Calculated properties

Formula & Space group & System & Method & Remark & Result \\
\hline
monoclinic Sn₄Al₄Sc₃Y & Cm, No. 8 & - & r²SCAN & - & volume per atom 22 Å3/atom \\
orthorhombic SnBa₃S₄ & Pmm2, No. 25 & at 2 GPa & r²SCAN & - & density ρ 4.704 g/cc; average nearest-neighbor distance ⟨dNN⟩ 2.904 angstrom; min. Sn–1NN distance 2.597 angstrom; longest Sn–neighbour distance in the first coordination sphere 2.784 angstrom; volumetric change -7.399 % \\
tetragonal CaCs₂Br₂I₂ & I4/mmm, No. 139 & - & LDA & - & me* 0.31 mₑ \\
CrFe2Pd2 & I4/mmm & - & PBEsol & doubtful & second-order elastic constant C13 169.9 GPa; second-order elastic constant C33 253.6 GPa; second-order elastic constant C44 110.9 GPa; largest local magnetic moment (spin contribution) 2.162 μ_B; ν_VRH 0.321; longitudinal acoustic velocity (polycrystalline average) 5.418 km/s \\
monoclinic KGeTaO₅ & C2/c, No. 15 & - & r²SCAN & - & E_form -2.5 eV/atom \\
trigonal YLi₂NaP₂ & P3̄m1, No. 164 & on the lattice of NaLi2AcP2 & HSE06 & - & calculated energy band gap 1.2 eV \\
LaScCu2O4 & P-3m1 & - & r²SCAN & - & me* 1.04 mₑ \\
tetragonal CrMgSr₂O₆ & I4/m, No. 87 & - & PBEsol & - & volume per atom 11 Å3/atom \\